crystal & space group & method & result \\
\hline
AgIrS$_2$ & P$\bar{3}$m1, #164 & HISS & theoretical minimum direct band gap 2.280 eV; direction-averaged hole mass m$_h$ (harmonic mean) 0.449 m_0; elastic constant C$_{11}$ 203.0 GPa; elastic constant C$_{12}$ 80.48 GPa; elastic constant C$_{13}$ 76.90 GPa; elastic constant C$_{33}$ 121.6 GPa \\
CsRbCa$_2$As$_2$ & P4mm, #99 & MACE-MPA-0 (machine-learned potential) & minimum optical phonon frequency ω$_{min}$ at the Γ point (imaginary modes negative) 52.44 cm^-1 \\